With DFT-PBEsol, we obtain for CaCuSe₂ (space group P4/mmm, #123) a density of states within about 0.2 eV of the Fermi level of 0.316 states/eV per atom, a mean Fermi velocity of 6.734 10⁵ m/s, a shear modulus (Hill average) of 16.62 GPa, a Young's modulus (Hill average) of 45.21 GPa, an elastic constant C11 of 135.0 GPa and an elastic constant C12 of 59.52 GPa. Calculations on Ga₂La (space group P6/mmm, #191) (+0.75% biaxial strain parallel to (0001)) with DFT (r2SCAN) yield a density of states within about 0.2 eV of the Fermi level of 0.457 states/eV per atom, a mean Fermi velocity of 5.212 10⁵ m/s, an energy relative to the unstrained cell of 1.474 meV/atom and a mean in-plane stress, positive in tension of 1.346 GPa.